DFT (PBEsol) run on tetragonal Ti2Ir2Au [P4/mbm], neutral Au-on-Ir antisite defect, 30-atom supercell, referenced to the pure elements finished: formation energy = 0.66 eV
DFT (r2SCAN) run on orthorhombic Sc4PdGa3 [Pmm2], neutral Ga monovacancy (site 3 of 3), 32 atoms/cell finished: density of states within about 0.4 eV of the Fermi level = 0.740 states/eV per atom
DFT (r2SCAN) run on RbLaS2 [R-3m], neutral Rb vacancy, 28-atom cell finished: mean outward shift of the defect site's first shell of neighbours = 0.066 Å, largest shift of a host atom = 0.085 Å
r2SCAN+D3(BJ)-ATM run on monoclinic ZrCl2I2 [P2/c], neutral interstitial Cu atom, 30 atoms/cell finished: computed gap between filled and empty levels = 0.000 eV
DFT (r2SCAN) run on rhombohedral HgCrF6 [R-3], Cd substituting for Hg, substitution level 1/4 finished: net spin moment of the cell = 8 μB
PET-MAD-S 1.6 (machine-learned potential) run on orthorhombic Zr3RhN(110) slab [Cmcm], d_slab = 12.5 Å finished: surface energy = 2.16 J/m²
rVV10 run on trigonal HfZrTaSe6 [P3m1], Te substituting for Se (site 2 of 6), substitution level 1/24 finished: substitution energy = 0.91 eV
hybrid DFT (HSE06) run on Mg2Rh2Zn [P4/mbm], neutral Mg-on-Zn antisite, 40-atom cell, from the pure elements (remark: doubtful: it includes the strain energy of another functional's geometry) finished: formation energy = 0.25 eV
DFT (PBEsol) run on monoclinic ScBiO3(001) slab [P21/c], d_slab = 11.3 Å finished: surface energy = 0.48 J/m²
DFT-LDA run on MgMnSn [P4/nmm], Cd substituting for Mg, 1 in 8 finished: density of states within about 0.4 eV of the Fermi level = 0.801 states/eV per atom, spin polarisation near the Fermi level = -26.94 %, net spin moment of the cell = 24.41 μB, largest spin moment on one atom = 3.101 μB
hybrid DFT (HSE06) run on monoclinic Sc4CoSb [C2/c], neutral Sb-on-Sc antisite defect (13-fold site), 24 atoms/cell finished: computed gap between filled and empty levels = 0.042 eV
WC run on ScGeO [P4/nmm] (remark: doubtful: it includes the strain energy of another functional's geometry) finished: formation energy = -2.17 eV per atom
HISS run on tetragonal MgTl2SiTe4(100) slab [I-42m], d_slab = 16.7 Å finished: ionization potential = 6.12 eV
rigid-ion Morse (force field) run on monoclinic Ca2Ti2SnO8 [C2/m] finished: shear modulus (Hill average) = 49.31 GPa, Young's modulus (Hill average) = 130.7 GPa, Poisson's ratio (Hill average) = 0.326, longitudinal speed of sound in a polycrystal = 6.809 km/s, transverse speed of sound in a polycrystal = 3.463 km/s, elastic Debye temperature = 489.8 K
DFT (PBEsol) run on orthorhombic Rb8Na4BiAs3 [Imm2] finished: volume = 36.9 Å³ per atom
HSE06+D3(BJ) run on NbSeTe [R3m], sheet, 1 layer finished: computed band gap = 0.00 eV